CsCNS(100) surface (Pnma), 15.9-Å-thick slab | revTPSS | electron affinity: 1.0 eV
orthorhombic Mo2C(001) surface, 10.4-Å-thick slab | LDA | electron work function: 4.0 eV [observed: Mo2C (phase not stated): work function 4.74 eV]
NbW3S4Se4 (Cm) | GGA-PBE (remark: doubtful) | density of states N(E) averaged over approximately EF ± 0.4 eV: 0.259 states/eV per atom
ordered Ge0.625Si0.375 (Cm), neutral Ge vacancy (VGe) (site 1 of 5), Si-rich environment, 32 atoms per supercell | PET-MAD-S 1.6 (machine-learned potential) | formation enthalpy: 3.1 eV
CdI2-type HfS2, ultrathin sheet, layer count 2 | LAK | ionization energy: 6.8 eV
Rb2N2O3Se2S (Pm) | AM05 (remark: doubtful) | electron band mass: 1.29 m0
SnGe2SeTe2 (P3m1), Ga substituting for Ge (3-fold site), 1 in 8 | r²SCAN | unit-cell parameter a: 4.169 angstrom | unit-cell parameter c: 11.17 angstrom | average distance from the impurity site to the 3 nearest atoms: 2.888 angstrom | change in cell volume per atom: -0.624 %
SnGeSi6O16 (Fmmm) | r²SCAN (remark: doubtful: it includes the strain energy of another functional's geometry) | formation energy referenced to the Pmmm phases of GeSi3O8 and SnSi3O8: -1.568 meV per atom
ordered Sn0.5Si0.5(100) surface (Pmma), H-capped slab of thickness 6.4 Å | GGA-PBEsol | centre-to-centre vertical distance between the film's highest and lowest atoms other than hydrogen: 4.412 angstrom | minimum interatomic distance excluding H atoms: 2.351 angstrom
diamond-cubic Ge, Ga substitutional (GaGe), substitution level 1/32 | GGA-PBEsol | substitutional energy: 0.1 eV
W2CoNi(110) surface (Pmmm), 6.5-Å-thick slab | GGA-PBE | avg. NN distance rNN: 2.577 angstrom | height difference between the highest and lowest nuclei in the film: 4.301 angstrom | closest atom–atom distance: 2.564 angstrom
Ti2Sn3S5Se5 (P3m1) | LDA | calculated gap between the highest occupied and lowest unoccupied levels: 0.046 eV
GeS2 (P4_2/nmc), ultrathin sheet, layer count 2 | LDA | energy of cleavage: 0.3 J/m^2
LaNiSi2(001) surface (Cmcm), 6.1-Å-thick slab | GGA-PBEsol | surface energy γ: 1.6 J/m^2
rocksalt YAs(001) surface, 23.0-Å-thick slab | WC (remark: doubtful: it includes the strain energy of another functional's geometry) | surface energy γ: 0.8 J/m^2
ScBiO3 (R3c), Pb substituting for Sc, 1 in 6 | r²SCAN | unit-cell parameter a: 5.829 angstrom | unit-cell parameter c: 14.54 angstrom | average distance from the impurity site to the 6 nearest atoms: 2.337 angstrom | change in cell volume per atom: 3.335 %
InGa2Al2As5 (Imm2), (010) surface, 4.0 Å film | RPBE | ionization energy: 5.0 eV
half-Heusler VCoSn | PET-OMat-S (machine-learned potential) | cell volume per atom: 16 Å^3/atom
A-type Eu2O3(0001) surface (P-3m1), 6.0-Å-thick slab | GGA-PBE | surface energy γ: 0.6 J/m^2
KMgAs (P4/nmm), neutral K vacancy (VK), 24 atoms/cell | vdW-DF (remark: doubtful) | M_tot per cell: 0.466 μ_B | maximum site-projected spin moment: 0.062 μ_B
zinc-blende CdS (F-43m) | HSE06@PBE | calculated direct gap Eg,dir: 1.897 eV [observed: band gap 2.4 eV (sphalerite)]
ordered Hf0.5Ti0.5O2(100) surface (C2/m), 10.0-Å-thick slab | PW91 | calculated energy band gap: 2.0 eV [observed: Hf0.5Ti0.5O2 (orthorhombic, Pbcn): optical gap 3.42 eV (nanostructure, nanocrystalline sputtered film, allowed indirect transition, optical transmission)]
MnNi2, slab cut parallel to the (110) plane, thickness t ≈ 8 Å | WC | electron work function: 4.2 eV
InGaSbAs (R3m), Sn substituting for In, 1 in 7 | SCAN (remark: doubtful: it includes the strain energy of another functional's geometry) | substitutional energy: 0.6 eV